Formula & Symmetry & System & Method & Remark & Result \\
\hline
ZnIn$_{5}$Te$_{8}$ (zinc indium telluride) & C2 & neutral missing indium atom (site 2 of 4), 28-atom supercell & DFT-LDA & - & mean density of states in a window of roughly ±0.4 eV centred on E$_{F}$ 0.288 states/eV per atom \\
LaScRhSi$_{2}$ (lanthanum scandium rhodium silicide) & I-4m2 & (100) surface, slab thickness = 6.2 Å & TASK & - & work function φ 3.17 eV \\
Y-Rh-Au-Ag compound YRhAuAg & Pmmm & - & HSE & doubtful & mean density of states in a window of roughly ±0.4 eV centred on E$_{F}$ 0.157 states/eV per atom \\
CaY$_{2}$ZrAs$_{4}$ (calcium yttrium zirconium arsenide) & P2/m & - & r2SCAN+SOC & - & mean density of states in a window of roughly ±0.4 eV centred on E$_{F}$ 0.138 states/eV per atom \\
ZrNb$_{2}$C$_{2}$ (zirconium niobium carbide) & - & (100) surface slab, ≈10-Å-thick layer, indices in the ordered crystal's lattice basis & HISS & - & work function φ 3.37 eV \\
Zn$_{2}$BiVO$_{6}$ (zinc bismuth vanadium oxide) & P-1 & bismuth-site germanium, substituted fraction x = 1/4 & r2SCAN+rVV10 & - & substitution energy 0.91 eV \\
A15 Mo$_{3}$Pt & Pm-3n & platinum-site palladium, substituted fraction x = 1/8 & GGA-PBEsol & - & mean density of states in a window of roughly ±0.4 eV centred on E$_{F}$ 0.984 states/eV per atom \\
Sr-Pd-In compound SrPd$_{4}$In$_{6}$ & I-42m & (001) surface, slab thickness = 10.0 Å & r²SCAN & - & mean density of states in a window of roughly ±0.2 eV centred on E$_{F}$ 0.567 states/eV per atom \\
Sc-Pd-In compound Sc$_{4}$PdIn$_{3}$ & P4/mmm & scandium-site tungsten (12-fold site), 12.5% W substitution & GGA-PBEsol & - & mean density of states in a window of roughly ±0.4 eV centred on E$_{F}$ 0.824 states/eV per atom \\
wurtzite indium arsenide & - & indium-site gallium, substituted fraction x = 1/18 & SevenNet-0 (machine-learned potential) & - & substitution energy -0.19 eV \\
Sc-Pd-Ag compound Sc$_{3}$Pd$_{2}$Ag & P4/mmm & - & GGA-PBEsol & - & V/N 18.1 Å³/atom \\
Ta-Au compound TaAu & P4/mmm & (110) surface, slab thickness = 12.2 Å & GGA-PBEsol & - & γ$_{surf}$ 2.20 J/m^2 \\
ordered Ge$_{0.25}$Si$_{0.75}$ & P-4m2 & (100) surface, film thickness: 5.8 Å, termination: H & HSE & - & E$_{vac}$ − E$_{CBM}$ 3.06 eV \\
Y-Cu-Ga compound Y$_{2}$Cu$_{2}$Ga & Immm & - & r²SCAN & - & computed bandgap 0.00 eV \\
wolframite-type ferric vanadate & P2/c & (001) surface, slab thickness = 9.5 Å & PET-OMat-S (machine-learned potential) & not the ground state & γ$_{surf}$ 0.91 J/m^2 \\
RhPd$_{3}$Te$_{6}$ (rhodium palladium telluride) & R3 & tellurium-site chlorine (site 2 of 2), substituted fraction x = 1/18 & HSE & - & substitution energy -0.20 eV \\
Ba$_{3}$MoO$_{6}$ (barium molybdenum oxide) & C2/m & barium-site lutetium (6-fold site), substituted fraction x = 1/12 & r2SCAN+rVV10 & - & substitution energy -2.60 eV \\
C11b molybdenum digermanide & - & molybdenum-site tantalum, substituted fraction x = 1/9 & PET-MAD-S 1.6 (machine-learned potential) & - & substitution energy 0.16 eV \\
Au-Ag-In compound AuAg$_{6}$In$_{2}$ & C2/m & neutral missing indium atom, 36-atom supercell & r²SCAN & - & mean density of states in a window of roughly ±0.4 eV centred on E$_{F}$ 0.281 states/eV per atom \\
Ir-Co compound Ir$_{3}$Co & P-6m2 & iridium-site palladium (next to 12 Ir), substituted fraction x = 1/27 & r²SCAN & - & substitution energy 0.24 eV \\
Zr3S & Cmcm & (010) surface, 5.0 Å film & r2SCAN+SOC & doubtful: it includes the strain energy of another functional's geometry & γ$_{surf}$ 1.83 J/m^2 \\
FrGaS$_{2}$ (francium gallium sulfide) & C2/c & (001) surface, slab thickness = 5.4 Å & HSE & - & mean NN distance 2.531 Å; distance between the top and bottom atomic planes of the slab 3.574 Å; minimum interatomic distance 2.092 Å \\
VW3Rh8 & C2/m & - & HISS+SOC & doubtful: it includes the strain energy of another functional's geometry & mixing energy relative to WRh$_{2}$ and VRh$_{2}$ in the I4/mmm structure -10.92 meV atom⁻¹ \\
ordered MgAcGeI$_{0.25}$Br$_{0.75}$ & Pm & - & rev-vdW-DF2 & - & computed bandgap 0.87 eV \\
Au-Sn-Bi compound Au$_{4}$Sn$_{2}$Bi$_{3}$ & C2/m & (010) surface, slab thickness = 8.4 Å & HSE12s & - & mean density of states in a window of roughly ±0.2 eV centred on E$_{F}$ 0.389 states/eV per atom \\
Fe-Ni compound FeNi$_{5}$ & Cmmm & (010) surface, slab thickness = 15.6 Å & MEAM (force field) & - & γ$_{surf}$ 1.96 J/m^2 \\
Nb-Co-Cu compound Nb$_{2}$Co$_{3}$Cu & Ama2 & (010) surface, slab thickness = 12.3 Å & HSE12s & doubtful: it includes the strain energy of another functional's geometry & γ$_{surf}$ 2.13 J/m^2 \\
Ti-W-Cu compound TiWCu & P4/nmm & (100) surface, slab thickness = 4.7 Å & r²SCAN & - & mean NN distance 2.524 Å; distance between the top and bottom atomic planes of the slab 3.087 Å; minimum interatomic distance 2.410 Å \\
Au-Al compound Au$_{2}$Al & I4$_{1}$/amd & (001) surface, slab thickness = 17.1 Å & v2-sregTM & - & mean density of states in a window of roughly ±0.2 eV centred on E$_{F}$ 0.283 states/eV per atom \\
Ti2Pt2Se5Te3 & P3m1 & Bi substituting for Te (site 2 of 3), 1 in 9 & MACE-MPA-0 (machine-learned potential) & doubtful: it includes the strain energy of another functional's geometry & substitution energy 0.29 eV \\
AlGeTe$_{3}$ & - & neutral missing tellurium atom in a sheet, 40-atom supercell & r2SCAN+D3(BJ) & doubtful & E$_{vac}$ − E$_{CBM}$ 4.09 eV \\
KCoCl$_{3}$ (potassium cobalt chloride) & - & (10-10) surface slab, ≈12-Å-thick layer, indices in the ordered crystal's lattice basis & HSE & - & ionisation energy 6.44 eV \\